Calculated properties

PET-OMAD-S (machine-learned potential) run on monoclinic Sr3Rh4Zn2 (C2/m, monoclinic), (001) surface, film thickness 8.3 Å finished: specific surface energy = 0.97 J/m^2
HSE run on orthorhombic La3Zn2Sn2 (Immm, orthorhombic) finished: density of states within about 0.4 eV of the Fermi energy = 0.647 states/eV per atom
r²SCAN run on trigonal Pb4Cd2Se5Te (P-3m1, trigonal) finished: harmonic average of the effective mass of holes over crystal directions = 0.236 mₑ
r2SCAN+D3(BJ) run on triclinic SrCuO4 (P-1, triclinic) (remark: doubtful) finished: harmonic average of the effective mass of holes over crystal directions = 3.449 mₑ